Simulation summary

When the reaction Mo(CO)6 → Mo(CO)5* + CO at a full inhibitor layer of hexafluoroacetylacetone (enol) (bound by Hhfac + OH* → C5HO2F6* + H2O; 2.7 per nm²), less one molecule per cell, on OH-terminated amorphous Al2O3 (7.2 OH nm⁻²) (simulation cell cross-section 1.11 nm²) is calculated with r²SCAN+rVV10 (remark: not checked against measurements; an unconfirmed saddle; one patch of a glass that a learned potential made; the slab has a lower form), the ETS − E(separated reactants) is 1.33 eV and the energy barrier with respect to the adsorbed state is 1.94 eV.
We ran r²SCAN+rVV10 on the reaction TiBr4 → TiBr3* + Br* on bare Ru(0001) (1.01 nm² cell) (remark: this method missed its lab check on barriers; a higher saddle may lie on the way; other bonds change too) and found that its ETS − E(separated reactants) is -4.34 eV.
When the reaction WCl5 → WCl4* + Cl* at a full inhibitor layer of bis(dimethylamino)dimethylsilane (bound by SiMe2(NMe2)2 → SiC4H12N* + C2H6N*; 1.1 per nm²), less one molecule per cell, on bare TiN(100) (1.78 nm² cell) is calculated with optB88-vdW//r²SCAN+rVV10 (remark: not checked against measurements; its electronic state is in doubt), the ETS − E(separated reactants) is -4.77 eV, the energy barrier with respect to the adsorbed state is 0.85 eV, the transition-state destabilization by the inhibitor (positive if raised), inhibited minus uninhibited surface at their respective best sites is -0.30 eV and the ΔE_rxn (separated reactants → adsorbed products) is -5.68 eV.
When the reaction Mo(PhEt)2 → C16H19Mo* + H* (by C-H scission; Mo(PhEt)2 = bis(ethylbenzene)molybdenum) at a full inhibitor layer of butylphosphonic acid (bound by BuPO3H2 → PC4H10O3* + ½ H2; 5.9 per nm²), less one molecule per cell, on bare (110) face of molybdenum (simulation cell cross-section 1.54 nm²) is calculated with rev-vdW-DF2//r²SCAN+rVV10 (remark: not checked against measurements; a structure isn't fully relaxed; from a constrained structure, not a true saddle; the reference layer relaxed to a lower form), the ETS − E(separated reactants) is 4.79 eV, the energy barrier with respect to the adsorbed state is 5.25 eV and the transition-state destabilization by the inhibitor (positive if raised), inhibited minus uninhibited surface at their respective best sites is 7.87 eV.
We ran optB88-vdW//r²SCAN+rVV10 on the reaction [C5H7O2]* + Hf(NMe2)4 → NMe2* + [C5H7O2]Hf(NMe2)3 (Hf(NMe2)4 = tetrakis(dimethylamido)hafnium) at a full inhibitor layer of acetylacetone (enol) (bound by Hacac + NH2* → C5H7O2* + NH3; 3.4 per nm²), less one molecule per cell, on a-Si3N4 with 4.3 NH2/nm² and 4.3 NH/nm² (simulation cell cross-section 1.16 nm²) (remark: not checked against measurements; from a constrained structure, not a true saddle; its edge-sharing tetrahedra may be unusually reactive; one patch of a glass that a learned potential made; the slab has a lower form) and found that its ETS − E(separated reactants) is 2.77 eV and its energy barrier with respect to the adsorbed state is 3.99 eV.
When the reaction HfCp(NMe2)3 → C11H22HfN3* + H* (by C-H scission; HfCp(NMe2)3 = (cyclopentadienyl)tris(dimethylamido)hafnium) at a full inhibitor layer of diethyl sulfide (bound by Et2S → C2H5S* + C2H5*; 2.7 per nm²) on bare (110) face of tungsten (simulation cell cross-section 1.48 nm²) is calculated with optB88-vdW//r²SCAN+rVV10 (remark: not checked against measurements; the inhibitors move aside, over an unknown barrier), the ETS − E(separated reactants) is 0.71 eV, the energy barrier with respect to the adsorbed state is 1.65 eV, the transition-state destabilization by the inhibitor (positive if raised), inhibited minus uninhibited surface at their respective best sites is 3.23 eV and the ΔE_rxn (separated reactants → adsorbed products) is 0.43 eV.
We ran r²SCAN on r²SCAN+rVV10 geometries on the reaction Si-O + H2O → Si-OH + H-O of one molecule with one Si-O bond in Si2N2O in the amorphous state (attack on Si bonded to 1 O and 3 N, cleaving one typical 1.64 Å bond to O that bridges 2 Si at 128°) (remark: barely checked against measurements; a learned potential made the glass; probably about 0.2 eV too low, to judge by coupled cluster on molecules; the attacked bond doesn't fully break) and found that its TS energy (relative to the isolated molecule and bare glass) is 2.61 eV and its barrier height from the molecule's lowest-energy configuration adjacent to the bond is 2.56 eV.
When the reaction [C4H9N]H* + HfCp(NMe2)3 → [C4H9N]Hf(C5H5)(NMe2)2* + HNMe2 (HfCp(NMe2)3 = (cyclopentadienyl)tris(dimethylamido)hafnium) at a full inhibitor layer of butylamine (bound by BuNH2 + OH* → C4H10N* + H2O; 4.2 per nm²) on OH-terminated amorphous HfO2 (6.7 OH nm⁻²) (simulation cell cross-section 1.19 nm²) is calculated with r²SCAN+rVV10 (remark: not checked against measurements; a higher saddle may lie on the way; one patch of a glass that a learned potential made), the ETS − E(separated reactants) is 2.17 eV and the energy barrier with respect to the adsorbed state is 3.02 eV.
We ran optB88-vdW//r²SCAN+rVV10 on the reaction O-H* + MoO2Cl2 → O-MoO2Cl* + HCl at a full inhibitor layer of ethanol (bound by EtOH + OH* → C2H5O* + H2O; 4.7 per nm²), less one molecule per cell, on OH-terminated amorphous Ta2O5 (4.7 OH nm⁻²) (simulation cell cross-section 1.27 nm²) (remark: not checked against measurements; from a constrained structure, not a true saddle; one patch of a glass that a learned potential made; the products lie above the transition state; the slab has a lower form) and found that its ETS − E(separated reactants) is -0.72 eV and its transition-state destabilization by the inhibitor (positive if raised), inhibited minus uninhibited surface at their respective best sites is 0.53 eV.
When the reaction Si-O + HCl → Si-Cl + H-O of one molecule with one Si-O bond in methyl-terminated OSG (SiCOH) with Me/Si ≈ 0.67 (Si27C18O45H54 cell) (at one 1.64 Å bond in a bridge with Si–O–Si angle 140°, chosen for an energetically low product, nearest neighbours 3 O and 1 C for the attacked Si and 2 Si for the leaving O) is calculated with rev-vdW-DF2 on r²SCAN+rVV10 geometries (remark: barely checked against measurements; the glass is a bond-switching model; probably about 0.2 eV too low, to judge by coupled cluster on molecules), the TS energy (relative to the isolated molecule and bare glass) is 0.94 eV and the barrier height from the molecule's lowest-energy configuration adjacent to the bond is 1.10 eV.
We ran r²SCAN+rVV10 on the reaction Ti-O + H2 → Ti-H + H-O of one molecule with one Ti-O bond in TiO2 in the amorphous state (breaking one 1.83 Å bond, chosen for its low saddle-point energy, between an attacked Ti with 6 O ligands and a leaving O linking 2 Ti at an angle of 146°) (remark: barely checked against measurements; a learned potential made the glass; other bonds change too; probably about 0.2 eV too low, to judge by coupled cluster on molecules; the search is unsure in glasses with a metal; reducing the cations instead may be far more favourable; the attacked bond doesn't fully break; a higher saddle may lie on the way) and found that its TS energy (relative to the isolated molecule and bare glass) is 1.17 eV and its barrier height from the molecule's lowest-energy configuration adjacent to the bond is 0.87 eV.
When the reaction P-O + HF → P-F + H-O of one molecule with one P-O bond in borophosphosilicate glass (BPSG) with 3 B and 2 P atoms per 14 Si atoms (Si28B6P4O75 cell) (arithmetic mean across 3 typical bonds) is calculated with PBE0-D3(BJ) on r²SCAN+rVV10 geometries (remark: barely checked against measurements; the glass is a bond-switching model; probably about 0.2 eV too low, to judge by coupled cluster on molecules; the H passes by way of another atom; at some sites a higher saddle may lie on the way), the TS energy (relative to the isolated molecule and bare glass) is 1.02 eV and the barrier height from the molecule's lowest-energy configuration adjacent to the bond is 1.51 eV.